Simulation summary

1. (111) CsCl-type YbTl surface, a half layer of Tl termination above Yb: DFT-r2SCAN γ_surf 0.87 J/m²
2. cubic Ga3AlN4 (P-43m), Ga-site Mg: r2SCAN with HSE06 band edges (remark: further charges may be stable) transition level ε(0/−) measured from the VBM 0.67 eV, transition level ε(0/−) measured down from the CBM 2.96 eV